orthorhombic FeMn₅ (space group Amm2) was studied in PBEsol, where its volume equals 10.2 Å³/atom.

Within PET-MAD-S 1.6 (machine-learned potential), monoclinic Cu₇Li₃ (space group C2/m) is found to have a volume of 11.7 Å³/atom.

tetragonal CdPbS₂ (space group P4/mmm) was studied in LDA, where its volume equals 22.2 Å³/atom.

Hf2Si6C7Ge (space group R3m) was studied in PET-OMAD-S (machine-learned potential), where its volume equals 12.7 Å³/atom.

orthorhombic Al₂Ga₅N₇ (space group Imm2) (Imm2 order with 48% unlike pairs) was studied in PBEsol, where its volume equals 11.1 Å³/atom.

Within HSE06, trigonal AlIn₃P₃As (space group P3m1) (-0.75% biaxial strain in the (0001) plane) is found to have a volume of 24.7 Å³/atom.

Within PBEsol, trigonal Hf₃B₂N (space group P3̄m1) (-1.2% uniaxial strain along [0001]) is found to have a volume of 12.8 Å³/atom.

cubic NbCrBa₂O₆ (space group Fm3̄m) was studied in PET-OMat-S (machine-learned potential) (remark: not the ground state), where its volume equals 13.7 Å³/atom.

Ir2CoPdSi2 (space group P3m1) was studied in PBEsol, where its volume equals 12.9 Å³/atom.

Within r²SCAN, tetragonal CuGe₄Se₃Te₂ (space group I4mm) is found to have a volume of 23.2 Å³/atom.

monoclinic Ce₂NOCl (space group P2/m) was studied in PBEsol, where its volume equals 18.6 Å³/atom.

Within PBEsol, Cs3O4F (space group I4/mmm) is found to have a volume of 23.4 Å³/atom.